Simulation summary

Q: What does GGA-PBEsol give for Pt5SiBi (space group P4/mmm) (remark: doubtful: the average over energy may be far from the value at the Fermi level itself, and can even change the other way)?
A: The density of states N(E) averaged over approximately EF ± 0.4 eV is 0.448 states/eV per atom.

Q: What does HSE06 give for a thin film exposing the (001) face of ZrTi3Nb3 (about 15 Å thick (on the ordered crystal's own axes), with Sc for the outermost Zr)?
A: The computed electronic band gap is 0.00 eV.

Q: What does r²SCAN give for the (110) facet of GaAlGe (space group F-43m) (8.8 Å film)?
A: The mean nearest-neighbour (NN) spacing is 2.679 angstrom, the film thickness (nucleus to nucleus) is 7.079 angstrom and the shortest interatomic distance is 2.642 angstrom.

Q: What does HSE06 give for the point defect Ta(Nb) in Cs2NbBr2I4 (space group I4/mmm) (1 in 4) (remark: doubtful: it includes the strain energy of another functional's geometry)?
A: The substitutional energy is 0.00 eV.

Task: estimate the r²SCAN result for the (110) surface of TiV5 (space group C2/m) (14.5 Å film).
Answer: WF 3.85 eV

Task: estimate the LDA result for the (100) facet of SrAuGa2Sn (space group Imm2) (4.4 Å film).
Answer: WF 3.85 eV

Q: What does TPSS give for the point defect V(Pt)^{×} in CaCuPtO4 (space group Imma) (28-atom cell) (remark: doubtful: the moment doesn't fit the electron count, so bands are partly filled on this k-mesh)?
A: The total spin magnetic moment of the cell is 1.116 μ_B and the highest spin magnetic moment among all atomic sites is 0.122 μ_B.

Task: estimate the r²SCAN result for the (010) facet of ScCuGa2 (space group Cmcm) (9.6 Å film).
Answer: WF 3.70 eV

Q: What does GGA-PBEsol give for a thin film exposing the (110) face of YZr2Ga (about 8 Å thick (on the ordered crystal's own axes), with Ta for the outermost Zr)?
A: The density of states N(E) averaged over approximately EF ± 0.2 eV is 1.351 states/eV per atom.

Task: estimate the GGA-PBEsol result for the point defect P(C) (site 1 of 3) in TiHfCN (space group P4mm) (1 in 12).
Answer: substitutional energy 2.18 eV

Task: estimate the r²SCAN result for a neutral Y vacancy (next to 3 As, 1 P and 2 Se) in Y8As4PSe3 (space group R-3m) (32-atom cell).
Answer: density of states N(E) averaged over approximately EF ± 0.4 eV 0.188 states/eV per atom

Task: estimate the mTASK result for the (10-10) facet of Sc3Pt2Ga3 (space group P-62m) (18.3 Å film).
Answer: density of states N(E) averaged over approximately EF ± 0.2 eV 0.463 states/eV per atom

Task: estimate the HSE06 result for K2LaReN4 (space group I-4).
Answer: formation energy -0.59 eV per atom

Task: estimate the LDA result for Cd3Zn2HgO6 (space group C2/m) (remark: doubtful: it includes the strain energy of another functional's geometry).
Answer: enthalpy of mixing ΔH_mix from the R-3m end members CdHgO2 and CdZnO2 50.79 meV per atom

Q: What does GGA-PBEsol give for Mg2Fe3P (space group R-3m) (remark: not the ground state)?
A: The lattice constant a is 4.890 angstrom and the lattice parameter c is 11.07 angstrom.

Task: estimate the r²SCAN result for Y2C3N6 (space group C2/m).
Answer: static dielectric constant 10.7